| crystal | case | functional | remark | result |
|---|---|---|---|---|
| bilayer of GaSe-type GaInSe2 (Se-In-Ga-Se from the bottom) on SnSe2 with its upper layer shifted 1/6 of the cell's long diagonal from AbC CaaC stacking | bottom-up site labels, anion sites upper case, layers lattice-matched by strain, AbC AbbA located at 1/3 | r²SCAN+rVV10 | not checked against measurements | energy relative to AbC AbbA stacking 48.35 meV per unit cell; interlayer distance between facing atomic planes 3.567 angstrom; electrostatic potential jump from the vacuum below to the vacuum above 289.5 mV |
| bilayer of GaSe-type Ga2SSe (Se-Ga-Ga-S from the bottom) on PtSe2 with its upper layer shifted 5/6 of the cell's long diagonal from AbC CaaC stacking | bottom-up site labels, anion sites upper case, layers lattice-matched by strain, AbC AbbA located at 1/3 | r²SCAN+rVV10 | not checked against measurements | energy relative to AbC AbbA stacking 40.61 meV per unit cell; interlayer distance between facing atomic planes 3.600 angstrom; electrostatic potential jump from the vacuum below to the vacuum above -123.9 mV |
| a parallel bilayer of GaSe-type AlSe on HfSe2 in AbC CaaC stacking | sites lettered from the bottom, anions in capitals, strained to a common lattice | HSE06-D3(BJ) on r²SCAN+rVV10 geometries | not checked against measurements; sensitive to the layer spacing, which this method didn't relax | energy relative to AbC AbbA stacking 113.86 meV per unit cell |
| bilayer of GaSe-type Ga2SeTe (Te-Ga-Ga-Se from the bottom) on ZrSe2 in AbC BccB stacking | stacking written from the bottom layer up, anion sites capitalized, lattice mismatch fully accommodated by strain | HSE06-D3(BJ) on r²SCAN+rVV10 geometries | not checked against measurements; sensitive to the layer spacing, which this method didn't relax | energy relative to AbC AbbA stacking 27.11 meV per unit cell |